Simulation summary

DFT (r2SCAN) gives KWB3O8 (P1) a calculated band-gap energy of 3.77 eV.
an optimally tuned hybrid with spin-orbit coupling gives Ba2SeCl2 (P-3m1) a calculated band-gap energy of 5.33 eV.
DD-r2SCANH with spin-orbit coupling gives K3TlF4 (R3m) a calculated band-gap energy of 6.39 eV.
r2SCAN+rVV10 gives Ba3Cu2Si4 (P-62m) a calculated band-gap energy of 0.00 eV.
DD-r2SCANH with spin-orbit coupling predicts that AlSbO4 (aluminum antimonate) (P2/c) has a calculated band-gap energy of 5.74 eV.
hybrid DFT (HSE06) predicts that CdSb2S4 (R-3m) has a calculated band-gap energy of 1.10 eV.
hybrid DFT (HSE06) gives Rb3Ga4AsBr12 (I23) a calculated band-gap energy of 4.26 eV.
hybrid DFT (HSE06) gives CsCd4P3 (P4/mmm) a calculated band-gap energy of 1.20 eV.
DFT (PBEsol) predicts that NaCl-type thorium monoselenide has a calculated band-gap energy of 0.00 eV. Measurements on it find a band gap of 0 eV (a metal, no gap).
G0W0 with spin-orbit coupling predicts that LiSbP2Se6 (P-31c) has a calculated band-gap energy of 2.00 eV.
hybrid DFT (HSE06) predicts that CaGaF5 (C2/c) has a calculated band-gap energy of 8.52 eV.
hybrid DFT (HSE06) gives matlockite-type barium hydride bromide a calculated band-gap energy of 4.19 eV.
hybrid DFT (HSE06) predicts that orthorhombic lutetium molybdate has a calculated band-gap energy of 5.49 eV.
HSE06+D3 gives WS2 (tungsten disulphide) (P63/mmc) a calculated band-gap energy of 1.29 eV. Measurements on WS2 (P63/mmc) find a band gap of 1.35 eV (layer-type).
hybrid DFT (HSE06) predicts that β-cadmium uranate has a calculated band-gap energy of 3.87 eV.
hybrid DFT (HSE06) predicts that InHfTaN4 (Ima2) has a calculated band-gap energy of 1.77 eV.